First-principles data

DFT (PBEsol) run on MgSb2O6 (space group P-31m) finished: static permittivity = 10.1
MEAM (force field) run on B2 NiMn (space group Pm-3m), -1% uniaxial strain along [001] finished: energy relative to the unstrained cell = -0.408 meV/atom, uniaxial stress, positive in tension = 1.028 GPa
DFT (PBEsol) run on palladium telluride Pd3Te8 (space group R-3), +1.6% strain applied along the [0001] axis finished: computed band gap = 0.00 eV
r2SCAN meta-GGA run on Ta2Mo5 intermetallic (space group R-3m), (10-10) biaxial strain, ε = +2% finished: strain normal to the (10-10) plane = -1.743 %
HSE06 hybrid DFT run on MoNi3Si5 (space group P3m1) finished: computed band gap = 0.00 eV
DFT (PBEsol) run on Ga2Al3P5 (space group Cm), on the lattice of Ga2Al3As5 finished: computed smallest direct gap = 1.611 eV
DFT (PBEsol) run on Zr3CP (space group Cmcm) finished: volume = 16.2 Å³ per atom
HSE06 hybrid DFT run on cesium lead mercury chloride Cs2PbHgCl6 (space group Fm-3m), -2.4% strain applied along the [111] axis finished: computed smallest direct gap = 3.151 eV, hole mass (harmonic mean over directions) = 0.471 m_e, energy relative to the unstrained cell = 1.479 meV/atom, uniaxial stress, positive in tension = -0.529 GPa